Calculated properties

crystal & case & functional & remark & dissociation energy ΔE$_{diss}$ (intact molecule → two hydroxyls) [eV] \\
\hline
single water molecule incorporated molecularly or as two hydroxyl groups in melt-quenched amorphous InGaZnO$_4$ (270 K/ps) & at a site beside a void where it rests at charge 0 as two hydroxyls, with O bonded to Ga at 1.97 Å, In at 2.31 Å, In at 2.33 Å, and O bonded to Ga at 1.94 Å, In at 2.22 Å & DD-PBE0 & a learned potential made the glass; not checked against measurements, and a related check on crystals missed; one site in one model & -0.47 \\
amorphous In$_2$O$_3$ with one added water molecule (intact or forming two hydroxyl groups) & at a site beside a void where it rests at charge 0 as two hydroxyls, with O bonded to In at 2.18 Å, In at 2.22 Å, In at 2.27 Å, and O bonded to In at 2.19 Å, In at 2.20 Å, In at 2.35 Å & r2SCAN & a learned potential made the glass; not checked against measurements, and a related check on crystals missed; one site in one model & -0.22 \\